Simulation summary

compound & symmetry & case & measured & method & remark & surface energy γ [J/m2] \\
\hline
CoCu2 & I4/mmm & (001) surface, 16.9 Å film & - & SevenNet-l3i5 (machine-learned potential) & - & 1.30 \\
(112̄0)-oriented SnGeTe₂ surface & R3m, no. 160 & film 4.3 angstroms in thickness & - & DFT-PBE & doubtful: it includes the strain energy of another functional's geometry & 0.14 \\
brookite (titanium dioxide) & - & (0 1 0) slab, film 4.6 angstroms in thickness & TiO2 (brookite, Pbca): mean surface energy = 1 J/m² (calorimetry) & DFT (LDA) & doubtful: it includes the strain energy of another functional's geometry & 1.01 \\
(1 0 0)-oriented TiCd surface & P4/nmm, no. 129 & film 7.2 angstroms in thickness & - & DFT-r2SCAN & doubtful: it includes the strain energy of another functional's geometry & 1.57 \\
(0001)-oriented hcp cadmium surface & - & film 7.9 angstroms in thickness & Cd (phase not stated): mean surface energy = 0.67 J/m² (573 K) & PBEsol+D3(BJ) & doubtful: it includes the strain energy of another functional's geometry & 0.70 \\
delafossite LaCuO2 & R-3m & (11-20) surface, 7.6 Å film & - & DFT-PBEsol & - & 0.76 \\
GaAl2P3 & P3m1 & (11-20) surface, 9.7 Å film & - & DFT-r2SCAN & - & 1.00 \\
(1 1 0)-oriented ScTaRu₂ surface & Fm3̄m, no. 225 & film 11.1 angstroms in thickness & - & DFT (LDA) & doubtful: it includes the strain energy of another functional's geometry & 2.72 \\
(112̄0)-oriented beta-molybdenum disilicide surface & - & film 8.4 angstroms in thickness & - & DFT-r2SCAN & - & 2.23 \\
FeNiS4 & P2/m & (110) surface, 5.4 Å film & - & DFT (LDA) & doubtful & 0.63 \\
SrAu2As2 & P4/nmm & (100) surface, 9.0 Å film & - & PET-OMAD-S (machine-learned potential) & - & 0.57 \\
RbKCl2 & P4/mmm & (110) surface, 12.5 Å film & - & DFT (LDA) & - & 0.16 \\
Pt2GeSi & Pmc21 & (010) surface, 18.3 Å film & - & DFT-PBE & - & 1.58 \\
SiC & P63/mmc & (10-10) surface, 7.4 Å film & SiC (hexagonal, P63mc): mean surface energy = 3 J/m² & PET-OMat-S (machine-learned potential) & - & 2.57 \\
(0001)-oriented LiMg₂ surface & P6₃/mmc, no. 194 & film 7.6 angstroms in thickness & - & DFT-PBE & - & 0.67 \\
(1 0 0)-oriented Mn₂Cu₃ surface & C2/m, no. 12 & film 11.0 angstroms in thickness & - & DFT-PBE & doubtful: it includes the strain energy of another functional's geometry & 2.09 \\
PdPt2Ni & Pmmm & (110) surface, 6.7 Å film & - & MACE-MPA-0 (machine-learned potential) & - & 1.51 \\
(1 0 0)-oriented LaSi₂NbO₈ surface & I4̄m2, no. 119 & film 10.4 angstroms in thickness & - & SevenNet-l3i5 (machine-learned potential) & - & 0.39 \\
(0 1 0)-oriented Hf₃CN₂ surface & Immm, no. 71 & film 9.1 angstroms in thickness & - & DFT-PBEsol & doubtful: it includes the strain energy of another functional's geometry & 1.89 \\
(101̄0)-oriented Si₂CGe surface & P6₃mc, no. 186 & film 5.9 angstroms in thickness & - & DFT-PBEsol & - & 0.85 \\
(1 1 0)-oriented thortveitite-type indium germanate surface & C2/m, no. 12 & film 5.2 angstroms in thickness & - & DFT-r2SCAN & - & 1.04 \\
NiRu & P4/mmm & (110) surface, 10.9 Å film & - & DFT-r2SCAN & doubtful: it includes the strain energy of another functional's geometry & 2.85 \\
(1 1 0)-oriented HfNF surface & F4̄3m, no. 216 & film 9.1 angstroms in thickness & - & AM05 & doubtful: it includes the strain energy of another functional's geometry & 1.15 \\
(0 0 1)-oriented trirutile-type magnesium tantalate surface & - & film 4.6 angstroms in thickness & - & DFT-PBE & - & 2.52 \\
(1 1 0)-oriented RhTaO₄ surface & I4₁md, no. 109 & film 4.7 angstroms in thickness & - & BLYP & doubtful: it includes the strain energy of another functional's geometry & 0.96 \\
HgS & P63mc & (10-10) surface, 10.8 Å film & - & PET-OMAD-S (machine-learned potential) & - & 0.31 \\
(1 0 1)-oriented Na₄SSe surface & P4/mmm, no. 123 & film 3.8 angstroms in thickness & - & LAK & doubtful: it includes the strain energy of another functional's geometry & 0.31 \\
(1 0 0)-oriented orthorhombic perovskite calcium manganite surface & - & film 10.7 angstroms in thickness & - & MACE-MPA-0 (machine-learned potential) & not the ground state & 0.93 \\
(0 1 0)-oriented SnHfS₃ surface & Pnma, no. 62 & film 3.7 angstroms in thickness & - & DFT-PBEsol & - & 0.42 \\
(1 0 0)-oriented PdNiSi₂ surface & Pmn2₁, no. 31 & film 6.8 angstroms in thickness & - & DFT-PBE & doubtful: it includes the strain energy of another functional's geometry & 1.69 \\
(1 1 1)-oriented L12-ordered Fe₃Pt surface & - & film 4.3 angstroms in thickness & - & DFT-PBEsol & doubtful: it includes the strain energy of another functional's geometry & 2.27 \\
(1 1 0)-oriented B2 GdCd surface & - & film 5.3 angstroms in thickness & - & DFT-PBEsol & - & 1.02 \\